Computed values

crystal & symmetry & system & functional & result \\
\hline
Ga$_2$InAs$_3$ & Cc & at 600 K & r²SCAN+rVV10 & frequency below which heat is carried (50%) 41 cm-1; frequency below which heat is carried (90%) 113 cm-1 \\
AuFeF$_6$ & R-3 & - & r²SCAN+U & highest phonon frequency 584 cm-1; highest longitudinal phonon frequency at gamma 578 cm-1; mean phonon frequency 265 cm-1; Debye temperature of the mean phonon frequency 508 K; widest phonon gap 41 cm-1; zero point energy 49.3 meV/atom \\